DFT results

Task: estimate the DFT (PBEsol) result for W2Nb3 [C2/m].
Answer: Debye temperature from elastic constants 290.6 K

Q: What does r2SCAN meta-GGA give for ordered Sr0.8Ca0.2S [I4/mmm]?
A: The Debye temperature from elastic constants is 358.9 K.

Task: estimate the DFT (PBEsol) result for Ti2TaVGe2 [Immm].
Answer: Debye temperature from elastic constants 395.2 K

Q: What does DFT (PBEsol) give for PdIr2Zr [P4/mmm]?
A: The Debye temperature from elastic constants is 398.0 K.

Task: estimate the r2SCAN meta-GGA result for VSrO3 [P21/m].
Answer: Debye temperature from elastic constants 429.1 K

Task: estimate the r2SCAN meta-GGA result for GdOH [R-3m].
Answer: Debye temperature from elastic constants 399.2 K

Q: What does HSEsol give for MoNbC2 [P-6m2]?
A: The Debye temperature from elastic constants is 711.3 K.

Q: What does r2SCAN meta-GGA give for Ga2MgSiN4 [I-42m]?
A: The Debye temperature from elastic constants is 727.0 K.

Q: What does r2SCAN meta-GGA give for In2Zn2Au2Sc3 [Cm] (at the lattice parameters of Sc3Au2Al2Zn2)?
A: The Debye temperature from elastic constants is 324.2 K.

Task: estimate the DFT (PBEsol) result for L10 RhV.
Answer: Debye temperature from elastic constants 471.9 K

Q: What does HSE06 hybrid DFT give for VTaNb2Ge2 [Immm]?
A: The Debye temperature from elastic constants is 381.9 K.

Task: estimate the HSE06 hybrid DFT result for Al2TaC2 [C2/c].
Answer: Debye temperature from elastic constants 495.6 K